First-principles data

At the r2SCAN level, lithium dihydrogen phosphate (LiH₂PO₄) in Cc, No. 9 shows a mass per unit volume of 2.22 g/cm3, an energy relative to the most stable decomposition products of 20 meV atom⁻¹ and a cohesive energy of the solid of 4.56 eV per atom. Experiment gives LiH2PO4 (Pna21) a density of 2.03 g/cm³.
According to r2SCAN, lanthanum copper oxytelluride (LaCuOTe) in P4/nmm, No. 129 has a mass per unit volume of 7.02 g/cm3, an energy relative to the most stable decomposition products of 9 meV atom⁻¹ and a cohesive energy of the solid of 5.32 eV per atom.
According to r²SCAN+rVV10, SrBiI in Imm2, No. 44 has a mass per unit volume of 6.63 g/cm3, a cohesive energy of the solid of 3.33 eV per atom and a density of states at the Fermi level of 0.071 per eV per atom.
According to r²SCAN+rVV10, LiCaScN2 in Cmc21 has a mass per unit volume of 3.02 g/cm3 and a cohesive energy of the solid of 4.76 eV per atom.
According to rev-vdW-DF2, BaHSCl in C2/m, No. 12 has a mass per unit volume of 3.12 g/cm3 and an energy relative to the most stable decomposition products of 66 meV atom⁻¹.
According to r2SCAN, AlSnSbO₆ in P312, No. 149 has a mass per unit volume of 6.29 g/cm3 and a cohesive energy of the solid of 5.06 eV per atom.
According to r²SCAN+rVV10, Sc₂BC₂ in I4/mmm, No. 139 has a mass per unit volume of 3.52 g/cm3, an energy relative to the most stable decomposition products of -21 meV atom⁻¹, a cohesive energy of the solid of 6.75 eV per atom and a density of states at the Fermi level of 0.34 per eV per atom.
At the r2SCAN level, LiBeBO3 in P1 shows a mass per unit volume of 2.63 g/cm3 and a cohesive energy of the solid of 5.99 eV per atom.
According to r2SCAN, ScMo₃B₆ in Amm2, No. 38 has a mass per unit volume of 6.88 g/cm3, a cohesive energy of the solid of 6.41 eV per atom and a density of states at the Fermi level of 0.342 per eV per atom.
At the r²SCAN+rVV10 level, BaGeP₂S₆ in P2₁, No. 4 shows a mass per unit volume of 3.18 g/cm3, an energy relative to the most stable decomposition products of 29 meV atom⁻¹ and a cohesive energy of the solid of 4.01 eV per atom.
According to r2SCAN, La₂Ir₃Si in R3̄m, No. 166 has a mass per unit volume of 13.06 g/cm3, a cohesive energy of the solid of 6.52 eV per atom and a density of states at the Fermi level of 0.543 per eV per atom.
According to r²SCAN+rVV10, chalcopyrite silver indium telluride has a mass per unit volume of 5.92 g/cm3 and an energy relative to the most stable decomposition products of -26 meV atom⁻¹. As measured, AgInTe2 (I-42d) has a density of 6.12 g/cm³ (chalcopyrite, X-ray).
According to PBE, MnCu₂P₂ in P4̄m2, No. 115 has a mass per unit volume of 5.38 g/cm3, an energy relative to the most stable decomposition products of 230 meV atom⁻¹, a cohesive energy of the solid of 3.65 eV per atom and a density of states at the Fermi level of 0.64 per eV per atom.
At the rev-vdW-DF2 level, YInTe2 in R-3m shows a mass per unit volume of 5.71 g/cm3 and an energy relative to the most stable decomposition products of -18 meV atom⁻¹.
According to r2SCAN, LiMg2Pt2Sb2 in P-4m2 has a mass per unit volume of 8.80 g/cm3, an energy relative to the most stable decomposition products of 35 meV atom⁻¹, a cohesive energy of the solid of 3.82 eV per atom and a density of states at the Fermi level of 0.20 per eV per atom.
According to r2SCAN, Pt2Al3 in P-3m1 has a mass per unit volume of 9.80 g/cm3, an energy relative to the most stable decomposition products of -59 meV atom⁻¹ and a density of states at the Fermi level of 0.17 per eV per atom. When Pt2Al3 (phase not stated) is measured, the density is 9.862 g/cm³ (phase stable below 1794 K, X-ray).
At the r²SCAN+rVV10 level, Ho₂SbTe in P6̄m2, No. 187 shows a mass per unit volume of 8.18 g/cm3, an energy relative to the most stable decomposition products of 37 meV atom⁻¹ and a density of states at the Fermi level of 0.35 per eV per atom.
At the r2SCAN level, sodium hexafluorophosphate (NaPF₆) in R3̄m, No. 166 shows a mass per unit volume of 3.06 g/cm3, an energy relative to the most stable decomposition products of 30 meV atom⁻¹ and a cohesive energy of the solid of 4.15 eV per atom. Measurements on NaPF6 (Fm-3m) find a density of 2.369 g/cm³ (298 K).
According to r2SCAN, Zr₂Tc in I4/mmm, No. 139 has a mass per unit volume of 7.84 g/cm3, a cohesive energy of the solid of 6.17 eV per atom and a density of states at the Fermi level of 0.587 per eV per atom.
At the r2SCAN level, ordered Zr₀.₇₅Ti₀.₂₅N in R3̄m, No. 166 shows a mass per unit volume of 6.85 g/cm3, an energy relative to the most stable decomposition products of 36 meV atom⁻¹ and a density of states at the Fermi level of 0.34 per eV per atom.
At the r2SCAN level, Dy₂Pd₃Ga₅ in Ibam, No. 72 shows a mass per unit volume of 9.10 g/cm3, an energy relative to the most stable decomposition products of 1 meV atom⁻¹ and a density of states at the Fermi level of 0.44 per eV per atom.
According to r2SCAN, K₂Na(SCN)₃ in R3c, No. 161 has a mass per unit volume of 1.69 g/cm3, an energy relative to the most stable decomposition products of 76 meV atom⁻¹ and a cohesive energy of the solid of 4.54 eV per atom.
At the rev-vdW-DF2 level, NaSbI₄ in C2/m, No. 12 shows a mass per unit volume of 4.64 g/cm3 and an energy relative to the most stable decomposition products of 22 meV atom⁻¹.
At the r²SCAN+rVV10 level, disodium cyanamide (Na₂CN₂) in C2/m, No. 12 shows a mass per unit volume of 2.27 g/cm3, an energy relative to the most stable decomposition products of -164 meV atom⁻¹ and a cohesive energy of the solid of 4.52 eV per atom.